Simulation summary

[DFT-r2SCAN] TiMo4N3 [P21/m]: density = 8.60 g/cm^3, density of states at the Fermi level = 0.47 per eV per atom
[r²SCANh] NbSb3O7 [P-1]: heat of formation = -1.83 eV atom⁻¹